| formula | symmetry | theory | cell volume per atom [A^3/atom] |
|---|---|---|---|
| orthorhombic La2NiSb | No. 62 | r²SCAN | 28.1 |
| trigonal Cd2OF2 | No. 164 | r2SCAN+rVV10 | 12.9 |
| hexagonal AcThSi4 | No. 191 | r2SCAN+rVV10 | 21.8 |
| MnP-type molybdenum monoarsenide | - | r²SCAN | 16.3 |